Computed values

bare Rh(111), surface Rh atom (bonded to 9 Rh, and to C of the adsorbate; 0.1 Å above the adsorbate-free surface's top heavy atom) beside intact adsorbed CF3, coverage 1.01 per nm²
functional: r2SCAN ΔSCF on r2SCAN+rVV10 geometries
remark: its lab check passed, but had no case like this
Rh 3d5/2 core-level binding energy (CLBE, Fermi-level reference, aligned to one measured peak): 307.28 eV
Rh 3d5/2 BE shift from the substrate signal: 0.06 eV
initial-state component of the Rh 3d5/2 binding energy shift with respect to the substrate line: -0.31 eV
final-state contribution to the Rh 3d5/2 core-level shift relative to the substrate peak: 0.37 eV

Si dangling bond with two Si and one O back bonds near the interface of Si(001) with a HfO2/SiO2 stack, 0.5 Å into the Si from interface 4, the lower (001) face of Si against SiO2, total charge +1, reaction: Si-H → bare Si + H in a nearby bond
functional: r2SCAN + harmonic transition-state theory
remark: one path at one site in one model; only H's modes are counted; no tunnelling; the same calculation in HSE06 missed its lab check
k_r,H/k_r,D at 125 °C: 1.6
k_r,H/k_r,D at 400 °C: 1.5

pair of neutral Co and Pd atoms in vacuum, lowest state found, head-on (180° c.m. scattering), c.m. energies
functional: scalar-relativistic LDA
remark: not checked against measurements
distance of closest approach r_0 at E = 1000 eV: 0.604 Å
distance of closest approach r_0 at E = 3000 eV: 0.4304 Å

an isolated pair of neutral Se and Kr atoms, lowest electronic state found
functional: scalar-relativistic r2SCAN
highest occupied molecular orbital (HOMO) energy at r = 1.3 Å: -4.39 eV
highest occupied molecular orbital (HOMO) energy at r = 1.4 Å: -4.56 eV
highest occupied molecular orbital (HOMO) energy at r = 1.5 Å: -4.72 eV
highest occupied molecular orbital (HOMO) energy at r = 1.6 Å: -4.87 eV
highest occupied molecular orbital (HOMO) energy at r = 1.8 Å: -5.10 eV
highest occupied molecular orbital (HOMO) energy at r = 2 Å: -5.28 eV

free-standing (010) slab of monoclinic (P21/c) Hf0.5Zr0.5O2 with 6 cation layers, Hf/Zr alternating plane by plane, 2×1 in-plane cell, unpassivated
functional: r2SCAN+rVV10
remark: not checked against measurements
surface energy per unit area (mean of both faces): 1.69 J m⁻²
E − E(bulk monoclinic P21/c): 466.3 meV per cation
magnitude of the vacuum-level step across the film: 0.02 eV

gas-phase ion-pair formation e⁻ + Mo(NtBu)2Cl → Mo(NtBu)Cl⁻ + NtBu⁺ (rearranged) + e⁻
functional: B2GP-PLYP-D3(BJ)//ωB97X-D3(BJ)
remark: not checked against measurements; spin-contaminated
thermodynamic threshold (T = 0 K): 9.54 eV

Si (elemental silicon), Au_Si defect, charge 0, spin 1/2, about C1 symmetry, nucleus: Si with 4 Si at 2.35 to 2.36 Å, 7.79 Å from the atom with the most spin
functional: PBEsol on HSE06 geometries
remark: not the lowest state that a search found; the ground state is unsure
local spin population from Voronoi analysis: 0.029 electrons

C [Fd-3m], interstitial C next to interstitial H, charge -1, Cs symmetry, local vibrational mode: the highest of 7 found about its light atoms, mainly a stretch of C-H
functional: HSE06 at r2SCAN's lattice
harmonic wavenumber ν̃: 3826 cm-1

substrate-free HfO2 film 8 cation layers thick, cut parallel to the (100) plane of the tetragonal P42/nmc crystal, planes indexed in a 3.6 Å × 3.6 Å × 5.2 Å cell, peroxide-type O adatom coverage of 1 per 37 Å² cell on each face
functional: one-shot HSE06 on r2SCAN+rVV10 orbitals and geometries
remark: not checked against measurements; it may have no barrier to the lower form; only metastable
surface energy per unit area (mean of both faces, relative to the crystal and free O2 at 0 K): 1.68 J m⁻²
total energy referenced to the bulk monoclinic (P21/c) crystal and isolated O2 molecules at T = 0 K: 638.4 meV per cation

gaseous Rh(acac)3, name: tris(acetylacetonato)rhodium
functional: ωB97M-V without VV10//ωB97X-D3(BJ)
remark: not checked against measurements
isotropic static electronic polarizability: 37.6 Å³

single Co adatom on monolayer MoTe2
functional: DFT-PBEsol
remark: the same calculation in r2SCAN+rVV10 missed its lab check on barriers; the adatom is metastable, as it's lower once it enters or rearranges the surface; assumes that the spin changes freely along the path
ΔE_hop, easy direction: 1.368 eV

hydroxylated m-ZrO2(-111) slab carrying 4.5 bridging OH per nm², reaction O-H* + Ru(tmm)(CO)3 → O-Ru(CO)3(tmm·H)* (Ru(tmm)(CO)3 = tricarbonyl(trimethylenemethane)ruthenium) at a full inhibitor layer of acetylacetone (enol) (bound by Hacac + OH* → C5H7O2* + H2O; 3.0 per nm²), less one molecule per cell,, 1.33 nm² periodic slab model
functional: rev-vdW-DF2//r2SCAN+rVV10
remark: not checked against measurements; the reference layer relaxed to a lower form
apparent activation energy relative to the separated reactants: 1.17 eV
barrier height measured from the adsorbed state: 1.66 eV
ΔE_TS, inhibited minus uninhibited surface, each at its best site: 0.78 eV
ΔE_r for forming the adsorbed products from the non-interacting reactants: 0.50 eV

amorphous phase of In-Ga-Zn-O with 5:1:6 cation stoichiometry, In atom (bonded to 5 O and 1 H; to 6 O without the defect; 1.85 Å from the defect) at an O vacancy holding two H (charge 0; as two H on metals; the missing O was bonded to 1 In and 3 Zn; nearest metals Zn at 1.9 Å, Zn at 1.9 Å, In at 2.1 Å, Zn at 2.2 Å and In at 3.6 Å)
functional: DFT-r2SCAN
remark: not checked against measurements; a learned potential made the glass; with the core hole its sign may differ
initial-state In 1s core-level binding energy shift relative to the In average in the defect-free film: -0.12 eV
initial-state In 1s core-level shift (CLS) from the same atom's binding energy in the pristine structure: 0.28 eV

reaction between adsorbed Al(CH3CH(CH2)CH3)2 and adsorbed CuI that yields adsorbed Al(CH3CH(CH2)CH3)2I and an adsorbed Cu atom on the Al-terminated (001) surface of θ-CuAl2
functional: harmonic transition-state theory on RPBE//rev-vdW-DF2
remark: the surface itself rearranges; the barrier may be too low, as DFT didn't follow the whole path
log10 of the reverse rate constant in s⁻¹ at 300 °C, per site at unit coverages: 5.7

polar Pca2₁ HfO2 containing Ba on 3.12% of cation sites together with compensating O-site vacancies on 1.56% of O sites, film constrained in plane to the (001) net of the polar phase, biaxially strained by +1%, own lowest-energy orientation, alloy modeled by one Hf31BaO63 SQS
functional: DFT-r2SCAN
remark: not checked against measurements
shortest pseudocubic lattice parameter: 5.017 Å
intermediate pseudocubic lattice parameter: 5.083 Å
long-axis lattice parameter of the pseudocubic cell: 5.322 Å

InGaZnO4 [P2/m], vacancy of Zn next to interstitial H, with its cations ordered, in its lowest form at each charge
functional: DFT-HSE06
remark: not checked against measurements
Ω_rel for q = -1 with E_F at the valence-band maximum: -2.9 Å³
relaxation volume for q = -1, E_F at the CBM: -6.6 Å³
linear strain dependence of the formation energy under in-plane biaxial tension on (001), defect charge -1, Fermi level pinned at the valence band edge: -115 meV/%
rate of change of formation energy with axial tensile strain, stress applied along [100] only, charge -1, electron chemical potential at the valence band maximum: -34 meV/%

Y-P co-doped m-HfO2 (P21/c), 9.38 cat% Y and 9.38 cat% P, zero pressure, one Hf26Y3P3O64 SQS
functional: r2SCAN+rVV10
effective coordination number of O: 2.8
average length of bonds to O: 2.009 Å

3C-carborundum, Br_C defect, +3 charge state, excluding phonon scattering by free carriers
functional: r2SCAN + T-matrix and Boltzmann transport
remark: this method missed its lab check on dopants that give free carriers; the defect's scattering is probably a little low; may not be converged in the phonon mesh
defect density threshold for 10% suppression of κ_ph at T = 300 K: 2.2e+18 per cm³
defect density threshold for 50% suppression of κ_ph at T = 300 K: 5.2e+19 per cm³

gas-phase reaction Se(NH2)2 → Se(NH2) + NH2
functional: PBE0-D3(BJ)
remark: not checked against measurements
DH_298 (bond dissociation enthalpy): 228.3 kJ mol⁻¹
reaction entropy at a temperature of 298 K and a pressure of 1 bar: 169 J/(mol K)

non-crystalline In-Zn oxide of metal composition In:Zn = 1:1, In atom (neighbours O at 2.07, 2.09, 2.10 and 2.23 Å; H at 1.95 Å; nearest metal In at 3.11 Å; 1.95 Å from the defect) at interstitial H (charge -1; as H on metal; nearest metals In at 2.0 Å, In at 2.0 Å, Zn at 2.8 Å, In at 2.9 Å and In at 3.8 Å)
functional: DFT-r2SCAN
remark: such values missed their lab check, which had only other elements; a learned potential made the glass; usually not the lowest form at this charge
¹¹⁵In nuclear quadrupole coupling constant (C_Q): -154 MHz
electric field gradient asymmetry parameter: 0.69

low quartz (silicon(IV) oxide), Ge_Si-O_i, charge 0, atom: O with 1 O at 1.48 Å and 1 Si at 1.66 Å, part of the defect
functional: PBEsol ΔSCF on r2SCAN geometries
remark: such values missed their lab check; less sure, as charge may have moved towards the hole
O 1s core-level binding energy shift from the defect-free crystal: 0.83 eV

elementary step CH3C(C)O* + O* → CH2C(C)O* + OH* on Mo(321)
functional: r2SCAN+rVV10//rev-vdW-DF2
remark: not checked against measurements
reaction energy for separately adsorbed reactants and products: 0.63 eV

the first transition state in the aqueous cleavage of the Sn-O bond of Sn(OH)3-OSn(OH)3 (a cluster model of SnO2) by F⁻, 1 further explicit water, etchant at 1 mol/L, a path on which the metal first binds the new group; at this point: Sn-F forms and H transfer
functional: ωB97M-V/SMD//B3LYP-D4
Sn-O WBO (bond to leaving group): 0.75
partial charge on the central Sn from IAO population analysis: 1.96 e
IAO atomic charge on the departing O atom: -1.05 e
Sn-F Wiberg bond order (forming bond): 0.07

HF adsorbed on bare CoSi2(111), ending in a Si-Co-Si trilayer, coverage 0.91 per nm², intact
functional: r2SCAN+rVV10
adsorption-induced deformation energy of the surface: 0.00 eV
adsorbate distortion energy: 0.02 eV
interaction energy between the deformed adsorbate and the deformed surface: -0.25 eV
nonlocal dispersion contribution to the adsorption energy: -0.06 eV
adsorption ΔZPE: 0.03 eV
highest normal-mode wavenumber of the adsorbate in the harmonic approximation: 3720 cm-1

pair of neutral Co and Kr atoms in vacuum, energies in the center-of-mass system, classical scattering by the repulsive branch of the lowest state identified
functional: scalar-relativistic CCSD(T)
remark: not checked against measurements; less sure, as one determinant describes the pair poorly
momentum-transfer cross section at 100 eV: 3.76 Å²
momentum-transfer cross section at 300 eV: 2.36 Å²
momentum-transfer cross section at 1000 eV: 1.31 Å²
momentum-transfer cross section at 3000 eV: 0.663 Å²

hexagonal Ti5Si3 (pentatitanium trisilicide) [P63/mcm, No. 193], random vacancies on the Si sublattice, 17% of Si sites, equivalent to 6.2 per 100 total lattice sites
functional: DFT-PBEsol
r.m.s. atomic displacement √⟨u²⟩ relative to the lattice sites: 0.12 Å
largest principal strain against the perfect crystal at equal volume (in any cell, uncertain by up to 2 points): 0.8 %

hexagonal Laves phase ReBe2
functional: DFT-r2SCAN
remark: not checked against measurements
ρλ along the a axis at constant λ: 11.1 ×10⁻¹⁶ Ω m²
(ρ₀λ)_c, constant mean free path: 7.46 ×10⁻¹⁶ Ω m²
orientation-averaged ρ₀λ figure of merit in the constant-mean-free-path approximation: 9.55 ×10⁻¹⁶ Ω m²

Ru(0001) surface with a 1/4 ML p(2×2) oxygen adlayer in hcp hollow sites, surface Ru atom (bonded to H, O and 9 Ru; 1.1 Å below the adsorbate-free surface's top heavy atom; one of 6 alike) beside reacted trisilylamine (split into H4NSi3 (on O and Ru) and 5 × H (on Ru)), adsorbed at a surface density of 0.99 × 10¹⁴ per cm²
functional: PBEsol ΔSCF on r2SCAN+rVV10 geometries
remark: its lab check passed, but had no case like this; other products may be lower
Ru 3d5/2 core-level binding energy (CLBE, Fermi-level reference, aligned to one measured peak): 280.04 eV
Ru 3d5/2 BE shift from the substrate signal: 0.05 eV

amorphous phase of In-Ga-Zn-O with 2:1:3 cation stoichiometry, Zn atom (bonded to 4 O; 3.50 Å from the defect) (the higher in coupling of 2 such) at interstitial H (charge -1; as H on metal; nearest metals In at 1.8 Å, In at 2.5 Å, In at 2.9 Å, In at 3.2 Å and Zn at 3.3 Å)
functional: DFT-r2SCAN
remark: such values missed their lab check; a learned potential made the glass; usually not the lowest form at this charge
⁶⁷Zn quadrupolar coupling constant C_Q: 33.9 MHz
electric field gradient asymmetry parameter: 0.50

aqueous-phase [Zn(NH3)(H2O)5]2+, singlet state, octahedral geometry
functional: B3LYP-D4/C-PCM with no outer waters
maximum harmonic vibrational wavenumber: 3829 cm-1

SiH3N(CH3)2 adsorbed on Co/Si-terminated CoSi(100)
functional: detailed balance with unit sticking on r2SCAN+rVV10//rev-vdW-DF2
remark: the same calculation in rev-vdW-DF2 missed its lab check on binding energies; some starts fell apart, so it may be short-lived; the slab's lower magnetic state isn't used
log10 k_des (s⁻¹) at 200 °C: -5.9
log10 k_des (s⁻¹) at 300 °C: -1.7
log10 k_des (s⁻¹) at 400 °C: 1.3

Ta(OEt)5 adsorbed on bare Cu(111), coverage 0.67 × 10¹⁴ cm⁻², molecular state
functional: r2SCAN+rVV10
adsorption-induced deformation energy of the surface: 0.11 eV
adsorbate distortion energy: 1.11 eV
interaction energy between the deformed adsorbate and the deformed surface: -3.03 eV
nonlocal dispersion contribution to the adsorption energy: -1.18 eV